| crystal | symmetry | system | theory | calculated band gap Eg [eV] |
|---|---|---|---|---|
| C4H7BrINTe2 | Cc | - | HSE | 2.74 |
| HfZr2O | C2 | at 9 GPa | r²SCAN | 0.00 |
| HfTi3O8 | Immm | - | HSE | 3.58 |
| scandium tantalate (ScTaO4) | Cmmm | +2% uniaxial strain along [010] | GW (G₀W₀@LDA) | 4.31 |
| CClN | I4mm | - | r2SCAN+rVV10 | 5.84 |
| HgZnSeTe | C2 | P1 order with 50% unlike pairs | r2SCANh | 0.87 |
| Mg2Zn2S2TeSe | Pm | on the lattice of Mg2Cd2S2TeSe | LDA | 0.83 |
| C20H17ClN2O4 | P1 | - | PBEsol0 | 4.93 |